r²SCAN predicts that Cu1 Se3 Ta1 (#62) has a gap slope with pressure of -19.0 meV/GPa, a calculated gap slope with log volume of 0.81 eV, a calculated least direct gap slope with log volume of 0.79 eV and a hydrostatic bulk modulus of 42.9 GPa.
r2SCAN+U gives Co1 Cr1 O6 W1 (#102) a gap slope with pressure of -9.6 meV/GPa, a calculated gap slope with log volume of 2.12 eV, a log moment slope with log volume of 1.41 and a hydrostatic bulk modulus of 221 GPa.
r2SCAN+rVV10 predicts that C4H16N2O8S2Zn (#12) has a gap slope with pressure of 76.3 meV/GPa, a calculated gap slope with log volume of -1.51 eV, a calculated least direct gap slope with log volume of -1.66 eV and a hydrostatic bulk modulus of 19.7 GPa.
r²SCAN predicts that Ga2 Mn1 S3 Te1 (#1) has a gap slope with pressure of -39.1 meV/GPa, a calculated gap slope with log volume of 1.59 eV, a log moment slope with log volume of 0.06 and a hydrostatic bulk modulus of 40.6 GPa.